* gas-phase reaction BMe2(OtBu) → BMe(OtBu) + Me: a collision-limit estimate on PBE0-D3(BJ) (remark: not checked against measurements) log10(k∞,max/s⁻¹) at 200 °C -25.8, log10(k∞,max/s⁻¹) at 300 °C -18.0, log10(k∞,max/s⁻¹) at 400 °C -12.6
* gas-phase reaction Sc(OSiMe3)3 → Sc(OSiMe3)2 + OSiMe3: a collision-limit estimate on CCSD(T)//PBE0-D3(BJ) (remark: not checked against measurements) log10(k∞,max/s⁻¹) at 200 °C -44.9, log10(k∞,max/s⁻¹) at 300 °C -33.8, log10(k∞,max/s⁻¹) at 400 °C -26.1
* gas-phase reaction GaH3(thf) → GaH3 + THF, thf: tetrahydrofuran: a collision-limit estimate on r2SCAN-D4//PBE0-D3(BJ) (remark: not checked against measurements) log10(k∞,max/s⁻¹) at 200 °C 8.7, log10(k∞,max/s⁻¹) at 300 °C 10.1, log10(k∞,max/s⁻¹) at 400 °C 11.0
* gas-phase reaction PH2(NHtBu) → PH2 + NHtBu: a collision-limit estimate on ωB97M(2)//PBE0-D3(BJ) (remark: not checked against measurements) log10(k∞,max/s⁻¹) at 200 °C -15.0, log10(k∞,max/s⁻¹) at 300 °C -9.0, log10(k∞,max/s⁻¹) at 400 °C -4.9
* the gas-phase reaction TaCl4(NH2) → TaCl4 + NH2: a collision-limit estimate on ωB97M-V//PBE0-D3(BJ) (remark: not checked against measurements) log10(k∞,max/s⁻¹) at 200 °C -19.4, log10(k∞,max/s⁻¹) at 300 °C -12.8, log10(k∞,max/s⁻¹) at 400 °C -8.2
* the gas-phase reaction BH2(OtBu) → BH2 + OtBu: a collision-limit estimate on ωB97M-V//PBE0-D3(BJ) (remark: not checked against measurements) log10(k∞,max/s⁻¹) at 200 °C -46.3, log10(k∞,max/s⁻¹) at 300 °C -34.9, log10(k∞,max/s⁻¹) at 400 °C -26.9
* gas-phase reaction BMe2(NiPr2) → BMe2 + NiPr2: a collision-limit estimate on PBE0-D3(BJ) (remark: not checked against measurements) log10(k∞,max/s⁻¹) at 200 °C -31.7, log10(k∞,max/s⁻¹) at 300 °C -22.5, log10(k∞,max/s⁻¹) at 400 °C -16.1
* the gas-phase reaction Mo(OMe)4 → Mo(OMe)3 + OMe: a collision-limit estimate on CCSD(T)//PBE0-D3(BJ) (remark: not checked against measurements; a ground state's spin is unsure) log10(k∞,max/s⁻¹) at 200 °C -15.3, log10(k∞,max/s⁻¹) at 300 °C -9.2, log10(k∞,max/s⁻¹) at 400 °C -4.9